Sn-doped antipolar orthorhombic Pbca Hf0.5Zr0.5O2 with 6.25% of the cation sites occupied by Sn, epitaxially strained to the (111) plane of the polar phase at 0% biaxial strain, in its own lowest-energy orientation, single Hf15Zr15Sn2O64 SQS; r2SCAN+rVV10; mean net Bader charge of Sn 2.60 e; mean net Bader charge of Hf 2.73 e; mean net Bader charge of Zr 2.69 e; mean net Bader charge of O -1.35 e